{"formula": "Si-I", "case": "v_Si-Hᵢ complex, charge 0, spin 1/2, about Cs symmetry, nucleus: Si with 3 Si at 2.35 to 2.49 Å, 3.72 Å from the atom with the most spin, mean of 2 alike", "xc": "r²SCAN on HSE06 geometries", "remark": "the isotropic part lacks core polarization", "²⁹Si isotropic hyperfine coupling constant [MHz]": -32.9, "²⁹Si anisotropic HFCC A_aniso (A∥ = A_iso + 2A_aniso) [MHz]": -1.80}
{"formula": "sinoite (Si₂N₂O)", "case": "Sn_Si, charge -1, spin 1/2, about C1 symmetry, nucleus: Si with 1 O at 1.64 Å and 3 N at 1.66 to 1.72 Å, 3.09 Å from the atom with the most spin", "xc": "PBEsol on HSE06 geometries", "remark": "this charge is never the stable one; the isotropic part lacks core polarization", "²⁹Si isotropic hyperfine coupling constant [MHz]": 4.79, "²⁹Si anisotropic HFCC A_aniso (A∥ = A_iso + 2A_aniso) [MHz]": -0.94}
{"formula": "4H-SiC", "case": "Nᵢ-Nᵢ complex, 4H polytype, charge +1, spin 1/2, about C1 symmetry, nucleus: Si with 4 C at 1.85 to 1.90 Å, 2.78 Å from the atom with the most spin", "xc": "PBEsol on HSE06 geometries", "remark": "this charge is never the stable one; the isotropic part lacks core polarization", "²⁹Si isotropic hyperfine coupling constant [MHz]": -106, "²⁹Si anisotropic HFCC A_aniso (A∥ = A_iso + 2A_aniso) [MHz]": -12.9}
{"formula": "zinc-blende Si₀.₅Ge₀.₅", "sg": "F4̄3m", "case": "C_Si-v_Si complex, an ordered alloy, charge -1, spin 1/2, about Cs symmetry, nucleus: Si with 4 Ge at 2.39 to 2.50 Å, 4.29 Å from the atom with the most spin, mean of 2 alike", "xc": "r²SCAN on HSE06 geometries", "remark": "the ground state is unsure; may be spin-contaminated; rough, as it's sensitive to the k-mesh; the isotropic part lacks core polarization", "²⁹Si isotropic hyperfine coupling constant [MHz]": 5.66, "²⁹Si anisotropic HFCC A_aniso (A∥ = A_iso + 2A_aniso) [MHz]": 1.43}
{"formula": "β-Si₃N₄", "case": "B_Si-P_Si complex, charge -1, spin 1/2, about C1 symmetry, nucleus: Si with 4 N at 1.72 to 1.74 Å, 3.15 Å from the atom with the most spin", "xc": "r²SCAN on HSE06 geometries", "remark": "this charge is never the stable one; the isotropic part lacks core polarization", "²⁹Si isotropic hyperfine coupling constant [MHz]": -93.4, "²⁹Si anisotropic HFCC A_aniso (A∥ = A_iso + 2A_aniso) [MHz]": -4.94}
{"formula": "alpha-quartz SiO₂", "sg": "P3₂21", "case": "C_Si-Ge_Si complex, charge +1, spin 1/2, about C1 symmetry, nucleus: Si with 4 O at 1.60 to 1.66 Å, 1.66 Å from the atom with the most spin", "xc": "DD-PBE0 on HSE06 geometries", "remark": "the isotropic part lacks core polarization", "²⁹Si isotropic hyperfine coupling constant [MHz]": 40.7, "²⁹Si anisotropic HFCC A_aniso (A∥ = A_iso + 2A_aniso) [MHz]": -0.78}